Computed values

crystal; symmetry; case; method; remark; result
cubic TiSrO₃; Pm3̄m; Pd at an interstitial site (Pdᵢ); r2SCAN; "the spin is unsure; a lower state may be missing"; "number of unpaired spins in charge state +2 0.0; number of unpaired spins in charge state +1 1; number of unpaired spins in charge state 0 0.0"
CdTe; -; Bi dopant on a Te site (Bi_Te); r2SCAN+rVV10; the spin is unsure; "number of unpaired spins in charge state 0 1; number of unpaired spins in charge state -1 0.0"
zinc-blende AlP; -; Pb dopant on an Al site (Pb_Al); r2SCAN; -; "number of unpaired spins in charge state +1 0.0; number of unpaired spins in charge state 0 1"
c-BP; -; Pt at an interstitial site (Ptᵢ); r2SCAN; "the spin is unsure; a lower state may be missing"; "number of unpaired spins in charge state +2 0.0; number of unpaired spins in charge state +1 1; number of unpaired spins in charge state 0 0.0; local magnetic moment on the Pt atom in charge state +1, within its PAW sphere 0.10 μB"